At the SCAN level, tetragonal ordered InSb₀.₅P₀.₅ (P-4m2) shows an enthalpy of mixing ΔH_mix from the F-43m end members InP and InSb of 57.58 meV atom⁻¹.